DFT results

Within PBEsol, 4-atom Ta cluster on clean W2N(001) in the tetragonal β-Mo2N structure type (remark: the surface is metastable, as it has a lower form; the same calculation in r2SCAN+rVV10 missed its lab check; reactions weren't searched for, so a lower one may exist) is found to have an energy of a form that breaks surface bonds, relative to the lowest intact form of -0.70 eV.
Within ωB97M-V//ωB97X-D3(BJ), loss of F⁻ from gaseous PbF2⁻ to give PbF (remark: not checked against measurements) is found to have a dissociation energy at 0 K of 2.35 eV.